{"formula": "single absorbed water molecule (intact H₂O or 2 OH) in bulk amorphous In-Ga oxide, In:Ga = 3:1", "xc": "HISS", "remark": "a learned potential made the glass; not checked against measurements, and a related check on crystals missed", "σ(E_2OH − E_molecular) at sites beside voids [eV]": 0.48}